First-principles data

Crystal; Symmetry; Theory; Remark; Excess enthalpy over a mechanical mixture of Fm3̄m Sr₂AlNbO₆ and Fm3̄m Ba₂AlNbO₆ [meV/atom]
BaSrAlNbO₆; F4̄3m; LDA; doubtful: the cell and its end members may not have kept one structure; 8.82